α-AgGaO2 / the relaxation of a second structure type (r2SCAN) / computed change of the functional's gap to the chalcopyrite form -0.65 eV / change of volume to the chalcopyrite form 13.0 %